DFT results

* m-hafnium(IV) oxide, O-site S neighboring Hf-site Y, charge 0, spin 1/2, on the O site with 3 Hf at a mean 2.08 Å, about C1 symmetry, nucleus: Hf with 6 O at 2.07 to 2.19 Å and 1 S at 2.46 Å, 2.46 Å from the atom with the most spin: DD-PBE0 on HSE06 geometries (remark: this charge is never the stable one; the isotropic part lacks core polarization) isotropic ¹⁷⁷Hf hyperfine coupling a -13.2 MHz, axial ¹⁷⁷Hf hyperfine coupling b (A∥ = a + 2b) -0.67 MHz